Computed values

r2SCAN+rVV10 gives SiAsS in P-1 (at 300 K) a single-grain lattice thermal conductivity κl (a axis, 100 nm grain) of 4.6 W/(m K), an intragranular κ_lat along the b axis (grain size 100 nm) of 10 W/(m K) and a phonon thermal conductivity in the c direction inside one 100 nm grain of 2.5 W/(m K).